Simulation summary

the gas-phase reaction ZnCl(OiPr) → Zn(OiPr) + Cl was studied in a collision-limit estimate on ωB97M(2)//PBE0-D3(BJ) (remark: not checked against measurements), where its log10 of the upper limit to the high-pressure-limit rate constant (s⁻¹) at 200 °C equals -31.4, its log10 of the upper limit to the high-pressure-limit rate constant (s⁻¹) at 300 °C equals -23.0 and its log10 of the upper limit to the high-pressure-limit rate constant (s⁻¹) at 400 °C equals -17.1.
Within a collision-limit estimate on PBE0-D3(BJ), the gas-phase reaction Ru(iPr-fmd)2 → Ru(iPr-fmd) + iPr-fmd (iPr-fmd: N,N'-diisopropylformamidinato) (remark: not checked against measurements; a ground state's spin is unsure) is found to have a log10 of the upper limit to the high-pressure-limit rate constant (s⁻¹) at 200 °C of -24.5, a log10 of the upper limit to the high-pressure-limit rate constant (s⁻¹) at 300 °C of -16.4 and a log10 of the upper limit to the high-pressure-limit rate constant (s⁻¹) at 400 °C of -10.7.
Within a collision-limit estimate on ωB97M-V//PBE0-D3(BJ), the gas-phase reaction Co(dmap)3 → Co(dmap)2 + dmap (dmap: 1-dimethylamino-2-propoxo) (remark: not checked against measurements; a ground state's spin is unsure) is found to have a log10 of the upper limit to the high-pressure-limit rate constant (s⁻¹) at 200 °C of 3.8, a log10 of the upper limit to the high-pressure-limit rate constant (s⁻¹) at 300 °C of 6.8 and a log10 of the upper limit to the high-pressure-limit rate constant (s⁻¹) at 400 °C of 8.9.
Within a collision-limit estimate on r²SCAN-D4//PBE0-D3(BJ), the gas-phase reaction Si(OMe)3(acac) → Si(OMe)2(acac) + OMe (acac: acetylacetonato) (remark: not checked against measurements) is found to have a log10 of the upper limit to the high-pressure-limit rate constant (s⁻¹) at 200 °C of -10.1, a log10 of the upper limit to the high-pressure-limit rate constant (s⁻¹) at 300 °C of -4.9 and a log10 of the upper limit to the high-pressure-limit rate constant (s⁻¹) at 400 °C of -1.3.
the gas-phase reaction Ga(NEt2) → Ga + NEt2 was studied in a collision-limit estimate on r²SCAN-D4//PBE0-D3(BJ) (remark: not checked against measurements), where its log10 of the upper limit to the high-pressure-limit rate constant (s⁻¹) at 200 °C equals -14.9, its log10 of the upper limit to the high-pressure-limit rate constant (s⁻¹) at 300 °C equals -9.4 and its log10 of the upper limit to the high-pressure-limit rate constant (s⁻¹) at 400 °C equals -5.5.
Within a collision-limit estimate on ωB97M-V//PBE0-D3(BJ), the gas-phase reaction Cu(nacnac)(PEt3) → Cu(nacnac) + PEt3 (nacnac: N,N'-dimethyl-2,4-pentanediiminato) (remark: not checked against measurements) is found to have a log10 of the upper limit to the high-pressure-limit rate constant (s⁻¹) at 200 °C of 3.1, a log10 of the upper limit to the high-pressure-limit rate constant (s⁻¹) at 300 °C of 5.9 and a log10 of the upper limit to the high-pressure-limit rate constant (s⁻¹) at 400 °C of 7.9.
the gas-phase reaction ZnMe2(NH2Me) → ZnMe2 + MeNH2 was studied in a collision-limit estimate on ωB97M(2)//PBE0-D3(BJ) (remark: not checked against measurements; at the collision or kT/h limit), where its log10 of the upper limit to the high-pressure-limit rate constant (s⁻¹) at 200 °C equals 13.0.
Within a collision-limit estimate on ωB97M(2)//PBE0-D3(BJ), the gas-phase reaction Si(NMe2)2(OH)2 → Si(NMe2)(OH)2 + NMe2 (remark: not checked against measurements) is found to have a log10 of the upper limit to the high-pressure-limit rate constant (s⁻¹) at 200 °C of -26.9, a log10 of the upper limit to the high-pressure-limit rate constant (s⁻¹) at 300 °C of -18.7 and a log10 of the upper limit to the high-pressure-limit rate constant (s⁻¹) at 400 °C of -12.9.